{"formula": "orthorhombic Sc2Pt4SnSi", "sg": "Amm2, orthorhombic", "xc": "r2SCAN", "electrons per atom (filled shells, Sc 3d)": 1.8, "band centre from the Fermi level (filled shells, Sc 3d) [eV]": -2.75, "electrons per atom (filled shells, Pt 5d)": 9.0, "band centre from the Fermi level (filled shells, Pt 5d) [eV]": -3.86, "electrons per atom (filled shells, Sn 5s)": 1.4, "band centre from the Fermi level (filled shells, Sn 5s) [eV]": -8.57}
{"formula": "cubic Ba4AgSb3O12", "sg": "Im-3m, cubic", "xc": "r2SCAN", "electrons per atom (filled shells, Ag 4d)": 9.8, "band centre from the valence band top (filled shells, Ag 4d) [eV]": -1.77, "electrons per atom (filled shells, Ba 5p)": 5.9, "band centre from the valence band top (filled shells, Ba 5p) [eV]": -11.72, "electrons per atom (filled shells, Sb 5s)": 0.7, "band centre from the valence band top (filled shells, Sb 5s) [eV]": -8.81}
{"formula": "tetragonal Cd4Te2SeS", "sg": "I-42m, tetragonal", "xc": "r2SCAN+rVV10", "electrons per atom (filled shells, Cd 4d)": 10, "band centre from the valence band top (filled shells, Cd 4d) [eV]": -8.16, "electrons per atom (filled shells, Te 5s)": 1.9, "band centre from the valence band top (filled shells, Te 5s) [eV]": -10.66, "electrons per atom (filled shells, Te 5p)": 5.1, "band centre from the valence band top (filled shells, Te 5p) [eV]": -1.84}
{"formula": "rhombohedral Sc4Pt2ZnGa", "sg": "R-3m, rhombohedral", "xc": "r2SCAN", "electrons per atom (filled shells, Sc 3d)": 1.9, "band centre from the Fermi level (filled shells, Sc 3d) [eV]": -2.43, "electrons per atom (filled shells, Pt 5d)": 9.0, "band centre from the Fermi level (filled shells, Pt 5d) [eV]": -3.84, "electrons per atom (filled shells, Zn 3d)": 9.9, "band centre from the Fermi level (filled shells, Zn 3d) [eV]": -7.57}
{"formula": "orthorhombic Fr2HgH4", "sg": "Pnma, orthorhombic", "xc": "r2SCAN", "electrons per atom (filled shells, Hg 5d)": 9.9, "band centre from the valence band top (filled shells, Hg 5d) [eV]": -5.65, "electrons per atom (filled shells, H 1s)": 1.5, "band centre from the valence band top (filled shells, H 1s) [eV]": -1.54}
{"formula": "trigonal NaSrInCl6", "sg": "P-31c, trigonal", "xc": "r2SCAN+rVV10", "electrons per atom (filled shells, In 5s)": 0.8, "band centre from the valence band top (filled shells, In 5s) [eV]": -5.88, "electrons per atom (filled shells, In 5p)": 1.4, "electrons per atom (filled shells, Cl 3p)": 5.6, "band centre from the valence band top (filled shells, Cl 3p) [eV]": -1.19}
{"formula": "orthorhombic Cs2TiSb2", "sg": "Ibam, orthorhombic", "xc": "r2SCAN+rVV10", "electrons per atom (filled shells, Cs 5p)": 6.0, "band centre from the valence band top (filled shells, Cs 5p) [eV]": -9.72, "electrons per atom (filled shells, Ti 3d)": 2.7, "band centre from the valence band top (filled shells, Ti 3d) [eV]": -1.62, "electrons per atom (filled shells, Sb 5s)": 1.7, "band centre from the valence band top (filled shells, Sb 5s) [eV]": -8.57}
{"formula": "monoclinic Rb5GaI6", "sg": "C2/m, monoclinic", "xc": "r2SCAN+rVV10", "electrons per atom (filled shells, Rb 4p)": 6.0, "band centre from the valence band top (filled shells, Rb 4p) [eV]": -10.01, "electrons per atom (filled shells, Ga 4s)": 2.0, "band centre from the valence band top (filled shells, Ga 4s) [eV]": -3.06, "electrons per atom (filled shells, Ga 4p)": 1.0, "electrons per atom (filled shells, I 5p)": 5.7}